formula; case; functional; remark; result
MFM capacitor at 0 V (ferroelectric: tetragonal P4mm BaTiO3 (001), both electrodes: Pt (001)); abrupt interfaces, fcc Pt metal strained to match a single-domain, BaO-terminated film of 17 cation planes, biaxial film strain -1%; r2SCAN+rVV10; not checked against measurements; "out-of-plane zero-field polarization of the structure in the film's middle 43.0 μC/cm²; electric displacement field in the film's middle 43.7 μC/cm²; out-of-plane strain in the film's middle (relative to the bulk at the same in-plane lattice) 0.5 %; mean out-of-plane polar cation-anion offset in the bulk 0.17 Å"
parallel-plate capacitor of wurtzite-type AlN(0001) with both Cu(111) plates grounded; 8-cation-layer film, fcc Cu electrodes strained to the film's lattice, monodomain, sharp interfaces; r2SCAN+rVV10; not checked against measurements; "out-of-plane zero-field polarization of the structure in the film's middle (counted from the layered hexagonal structure) 134.1 μC/cm²; electric displacement field in the film's middle 133.1 μC/cm²; out-of-plane strain in the film's middle (relative to the bulk at the same in-plane lattice) -0.1 %; mean out-of-plane polar cation-anion offset in the bulk 0.59 Å"
parallel-plate capacitor of wurtzite-type Al0.67Sc0.33N(0001) with both Mo(110) plates grounded; 8 cation planes thick, ordered alloy with zigzag chains of the rarer cation, bcc Mo strained to fit the film, abrupt single-domain model, with 2/3 N added for each outermost cation at its top interface, polarized away from the top interface; r2SCAN+rVV10; "not checked against measurements; an electrode reconstructed"; "out-of-plane zero-field polarization of the structure in the film's middle (counted from the layered hexagonal structure) 104.0 μC/cm²; electric displacement field in the film's middle 102.8 μC/cm²; out-of-plane strain in the film's middle (relative to the bulk at the same in-plane lattice) -0.2 %"
RhAl(001)/PbTiO3(001)/RhAl(001) capacitor (P4mm film, Rh-terminated electrodes) under short-circuit boundary conditions; 16 cation planes thick, ending in TiO2 below and PbO above, CsCl-type RhAl strained to fit the film, abrupt single-domain model, polarized toward the top interface; r2SCAN+rVV10; "not checked against measurements; the electrode is strained by up to 7.8%"; "out-of-plane zero-field polarization of the structure in the film's middle 87.9 μC/cm²; electric displacement field in the film's middle 87.4 μC/cm²; out-of-plane strain in the film's middle (relative to the bulk at the same in-plane lattice) -0.5 %"
wurtzite-type Al0.75Sc0.25N(0001) capacitor with Ta-terminated TaN(111) electrodes at zero bias; film thickness 8 cation planes, less abundant cation ordered in zigzag chains, rock-salt-structured TaN strained in-plane to match the film, atomically sharp interfaces, single-domain state; r2SCAN+rVV10; "not checked against measurements; an electrode reconstructed"; "out-of-plane zero-field polarization of the structure in the film's middle (counted from the layered hexagonal structure) 117.6 μC/cm²; electric displacement field in the film's middle 118.3 μC/cm²; out-of-plane strain in the film's middle (relative to the bulk at the same in-plane lattice) 0.0 %"